DFT results

Compound & Space group & Method & Result \\
\hline
rhombohedral ZnIn2S4 & R3m & r2SCAN+rVV10 & electrons per atom (filled shells, Zn 3d) 10; band centre from the valence band top (filled shells, Zn 3d) -5.88 eV; electrons per atom (filled shells, In 5s) 0.9; band centre from the valence band top (filled shells, In 5s) -7.32 eV; electrons per atom (filled shells, In 5p) 1.5; electrons per atom (filled shells, S 3p) 4.8 \\
V6Mn7 & R-3m & r²SCAN & electrons per atom (filled shells, V 3d) 3.9; band centre from the Fermi level (filled shells, V 3d) -1.90 eV; electrons per atom (filled shells, Mn 3d) 5.9; band centre from the Fermi level (filled shells, Mn 3d) -2.43 eV \\
lithium titanium cobalt germanide (LiTiCoGe) & F-43m, no. 216 & r²SCAN & electrons per atom (filled shells, Ge 4p) 3.5; band centre from the valence band top (filled shells, Ge 4p) -3.17 eV \\
Au2InSn & Pmmn & r²SCAN & electrons per atom (filled shells, Au 5d) 9.6; band centre from the Fermi level (filled shells, Au 5d) -5.11 eV; electrons per atom (filled shells, In 5s) 1.4; band centre from the Fermi level (filled shells, In 5s) -5.46 eV; electrons per atom (filled shells, In 5p) 2.0; band centre from the Fermi level (filled shells, In 5p) -3.50 eV \\
potassium neptunium tin sulfide (K3NpSn2S6) & C2/m, no. 12 & r2SCAN+rVV10 & electrons per atom (filled shells, K 3p) 6.0; band centre from the Fermi level (filled shells, K 3p) -14.05 eV; electrons per atom (filled shells, Np 6d) 2.4; electrons per atom (filled shells, Np 5f) 3.9; band centre from the Fermi level (filled shells, Np 5f) -1.26 eV; electrons per atom (filled shells, Sn 5s) 1.8 \\
AgSBr3 & P-1, no. 2 & r2SCAN+rVV10 & electrons per atom (filled shells, Ag 4d) 9.7; band centre from the Fermi level (filled shells, Ag 4d) -3.17 eV; electrons per atom (filled shells, S 3p) 3.8; electrons per atom (filled shells, Br 4p) 5.3; band centre from the Fermi level (filled shells, Br 4p) -2.65 eV \\
K2ThF7 & C2/c & r²SCAN & electrons per atom (filled shells, F 2p) 5.5; band centre from the valence band top (filled shells, F 2p) -1.35 eV \\
Y-Ir-Pd compound Y4IrPd3 & Pmm2, no. 25 & r²SCAN & electrons per atom (filled shells, Y 4d) 1.9; band centre from the Fermi level (filled shells, Y 4d) -2.36 eV; electrons per atom (filled shells, Pd 4d) 9.3; band centre from the Fermi level (filled shells, Pd 4d) -3.42 eV; electrons per atom (filled shells, Ir 5d) 8.2; band centre from the Fermi level (filled shells, Ir 5d) -2.31 eV \\
NaBCl4 & I-42m, no. 121 & r²SCAN & electrons per atom (filled shells, B 2p) 2.1; electrons per atom (filled shells, Cl 3p) 5.3; band centre from the valence band top (filled shells, Cl 3p) -1.98 eV \\
thallium uranium plutonium telluride (Tl3UPu3Te8) & R-3m, no. 166 & r2SCAN+rVV10 & electrons per atom (filled shells, Pu 6d) 2.1; electrons per atom (filled shells, Pu 5f) 5.4; band centre from the Fermi level (filled shells, Pu 5f) -1.00 eV; electrons per atom (filled shells, Te 5s) 1.6; band centre from the Fermi level (filled shells, Te 5s) -10.72 eV; electrons per atom (filled shells, Te 5p) 4.3 \\
Sc-W-Mo compound ScW2Mo8 & C2/m, no. 12 & r²SCAN & electrons per atom (filled shells, Sc 3d) 1.9; band centre from the Fermi level (filled shells, Sc 3d) -1.64 eV; electrons per atom (filled shells, W 5d) 4.8; band centre from the Fermi level (filled shells, W 5d) -2.94 eV; electrons per atom (filled shells, Mo 4d) 5.2; band centre from the Fermi level (filled shells, Mo 4d) -2.57 eV \\
Ni-Pt-Ag compound Ni2Pt3Ag & P-3m1, no. 164 & r²SCAN & electrons per atom (filled shells, Ni 3d) 8.7; band centre from the Fermi level (filled shells, Ni 3d) -2.31 eV; electrons per atom (filled shells, Pt 5d) 9.0; band centre from the Fermi level (filled shells, Pt 5d) -3.59 eV; electrons per atom (filled shells, Ag 4d) 9.8; band centre from the Fermi level (filled shells, Ag 4d) -4.83 eV \\
magnesium manganese oxide (Mg8Mn3O11) & R-3m, no. 166 & r2SCAN+U & electrons per atom (filled shells, Mn 3d) 5.2; band centre from the valence band top (filled shells, Mn 3d) -2.60 eV; electrons per atom (filled shells, O 2p) 5.5; band centre from the valence band top (filled shells, O 2p) -3.51 eV \\
strontium magnesium platinum silicide (SrMg2PtSi) & I4mm, no. 107 & r²SCAN & electrons per atom (filled shells, Pt 5d) 9.4; band centre from the Fermi level (filled shells, Pt 5d) -3.14 eV; electrons per atom (filled shells, Si 3p) 4.0; band centre from the Fermi level (filled shells, Si 3p) -2.06 eV \\
C8H2CrN2O5 & C2/c, no. 15 & r2SCAN+rVV10 & electrons per atom (filled shells, Cr 3d) 5.4; band centre from the valence band top (filled shells, Cr 3d) -1.78 eV; electrons per atom (filled shells, C 2p) 2.2; band centre from the valence band top (filled shells, C 2p) -5.48 eV; electrons per atom (filled shells, O 2p) 4.4; band centre from the valence band top (filled shells, O 2p) -6.18 eV \\
indium vanadium oxide (InV2O5) & Cmcm, no. 63 & r2SCAN+U & electrons per atom (filled shells, O 2p) 4.9; band centre from the Fermi level (filled shells, O 2p) -4.59 eV \\
LiTiO(AsO4) (lithium titanyl arsenate) & Pnma, no. 62 & r²SCAN & electrons per atom (filled shells, Ti 3d) 2.0; band centre from the valence band top (filled shells, Ti 3d) -2.70 eV; electrons per atom (filled shells, As 4s) 0.5; band centre from the valence band top (filled shells, As 4s) -8.52 eV; electrons per atom (filled shells, As 4p) 1.1; band centre from the valence band top (filled shells, As 4p) -4.89 eV \\
Ru-Ir-Pd compound RuIrPd2 & R3m, no. 160 & r²SCAN & electrons per atom (filled shells, Ru 4d) 7.1; band centre from the Fermi level (filled shells, Ru 4d) -3.31 eV; electrons per atom (filled shells, Ir 5d) 7.8; band centre from the Fermi level (filled shells, Ir 5d) -3.97 eV; electrons per atom (filled shells, Pd 4d) 9.3; band centre from the Fermi level (filled shells, Pd 4d) -2.90 eV \\
sodium strontium protactinium oxide (NaSrPaO4) & Imma, no. 74 & r²SCAN & electrons per atom (filled shells, Pa 6d) 1.6; band centre from the valence band top (filled shells, Pa 6d) -2.46 eV; electrons per atom (filled shells, Pa 5f) 1.5; band centre from the valence band top (filled shells, Pa 5f) -1.25 eV; electrons per atom (filled shells, O 2p) 4.8; band centre from the valence band top (filled shells, O 2p) -1.55 eV \\
Yb-Ni compound Yb2Ni7 & R-3m, no. 166 & r²SCAN & electrons per atom (filled shells, Yb 5d) 2.3; band centre from the Fermi level (filled shells, Yb 5d) -3.00 eV; electrons per atom (filled shells, Yb 4f) 13.6; band centre from the Fermi level (filled shells, Yb 4f) -0.74 eV; electrons per atom (filled shells, Ni 3d) 8.8; band centre from the Fermi level (filled shells, Ni 3d) -1.96 eV \\
Ba2Mg2GeSi & P4mm, no. 99 & r²SCAN & electrons per atom (filled shells, Ba 5p) 6.0; band centre from the Fermi level (filled shells, Ba 5p) -14.12 eV; electrons per atom (filled shells, Ge 4s) 1.7; band centre from the Fermi level (filled shells, Ge 4s) -7.98 eV; electrons per atom (filled shells, Ge 4p) 4.4; band centre from the Fermi level (filled shells, Ge 4p) -1.72 eV \\
WHCl6 & P-1, no. 2 & r2SCAN+U+rVV10 & electrons per atom (filled shells, W 5d) 4.1; electrons per atom (filled shells, H 1s) 0.5; band centre from the valence band top (filled shells, H 1s) -6.69 eV; electrons per atom (filled shells, Cl 3p) 5.3; band centre from the valence band top (filled shells, Cl 3p) -2.69 eV \\
Mn2AsPO7 & Cm, no. 8 & r2SCAN+U & electrons per atom (filled shells, Mn 3d) 5.2; band centre from the valence band top (filled shells, Mn 3d) -2.06 eV; electrons per atom (filled shells, As 4s) 0.5; band centre from the valence band top (filled shells, As 4s) -10.19 eV; electrons per atom (filled shells, As 4p) 1.2; band centre from the valence band top (filled shells, As 4p) -6.46 eV \\
C8H16CuN8Ni & P-1, no. 2 & r2SCAN+rVV10 & electrons per atom (filled shells, N 2p) 3.8; band centre from the valence band top (filled shells, N 2p) -4.90 eV; electrons per atom (filled shells, H 1s) 0.6; band centre from the valence band top (filled shells, H 1s) -6.58 eV \\
Sc2PTe & R-3m, no. 166 & r²SCAN & electrons per atom (filled shells, Te 5p) 4.7; band centre from the Fermi level (filled shells, Te 5p) -3.84 eV \\
AcCrOSe2 & C2/m, no. 12 & r²SCAN & electrons per atom (filled shells, Cr 3d) 4.5; band centre from the Fermi level (filled shells, Cr 3d) -2.55 eV; electrons per atom (filled shells, Ac 6d) 1.3; band centre from the Fermi level (filled shells, Ac 6d) -3.71 eV; electrons per atom (filled shells, Ac 5f) 0.4; band centre from the Fermi level (filled shells, Ac 5f) -3.24 eV \\
CaFe2SiC & Cmcm, no. 63 & r²SCAN & electrons per atom (filled shells, Fe 3d) 6.8; band centre from the Fermi level (filled shells, Fe 3d) -2.43 eV; electrons per atom (filled shells, Si 3p) 3.3; band centre from the Fermi level (filled shells, Si 3p) -3.33 eV; electrons per atom (filled shells, C 2p) 3.4; band centre from the Fermi level (filled shells, C 2p) -3.08 eV \\
Sm-Cd-Ga compound SmCdGa & P-62m, no. 189 & r²SCAN & electrons per atom (filled shells, Sm 5d) 2.3; band centre from the Fermi level (filled shells, Sm 5d) -2.08 eV; electrons per atom (filled shells, Cd 4d) 9.9; band centre from the Fermi level (filled shells, Cd 4d) -9.30 eV; electrons per atom (filled shells, Ga 4s) 1.3; band centre from the Fermi level (filled shells, Ga 4s) -6.38 eV \\
Ba-Al compound Ba2Al3 & C2/c, no. 15 & r²SCAN & electrons per atom (filled shells, Ba 5p) 5.9; band centre from the Fermi level (filled shells, Ba 5p) -14.21 eV; electrons per atom (filled shells, Al 3p) 2.6; band centre from the Fermi level (filled shells, Al 3p) -2.29 eV \\
francium vanadium oxide (Fr2V3O8) & P4bm, no. 100 & r2SCAN+U & electrons per atom (filled shells, V 3d) 3.0; band centre from the valence band top (filled shells, V 3d) -4.46 eV; electrons per atom (filled shells, O 2p) 4.8; band centre from the valence band top (filled shells, O 2p) -3.78 eV \\
Mg-Au-Zn-In compound Mg2Au4ZnIn & R-3m, no. 166 & r²SCAN & electrons per atom (filled shells, In 5p) 2.9; band centre from the Fermi level (filled shells, In 5p) -3.78 eV \\
Nb-Mn-Co compound Nb2Mn3Co & R-3m, no. 166 & r²SCAN & electrons per atom (filled shells, Nb 4d) 4.4; band centre from the Fermi level (filled shells, Nb 4d) -2.16 eV; electrons per atom (filled shells, Mn 3d) 5.7; band centre from the Fermi level (filled shells, Mn 3d) -2.52 eV; electrons per atom (filled shells, Co 3d) 7.8; band centre from the Fermi level (filled shells, Co 3d) -2.48 eV \\